Calculated properties

BiRe2O6 in C2/c by DFT-r2SCAN -> abs. cross section per particle volume (small sphere in water, 400–700 nm) 14 μm²/μm³, abs. cross section per particle volume (small sphere in water, 700–1350 nm) 12 μm²/μm³
ordered WMnFeGa0.5Al0.5 in P-4m2 by DFT-r2SCAN -> abs. cross section per particle volume (small sphere in water, 400–700 nm) 11 μm²/μm³, abs. cross section per particle volume (small sphere in water, 700–1350 nm) 4.0 μm²/μm³
CuPd2Se2 in Ibam by DFT-r2SCAN -> abs. cross section per particle volume (small sphere in water, 400–700 nm) 23 μm²/μm³, abs. cross section per particle volume (small sphere in water, 700–1350 nm) 6.2 μm²/μm³
Ag2In2Bi in P4/mbm by DFT-r2SCAN -> abs. cross section per particle volume (small sphere in water, 400–700 nm) 7.8 μm²/μm³, abs. cross section per particle volume (small sphere in water, 700–1350 nm) 2.0 μm²/μm³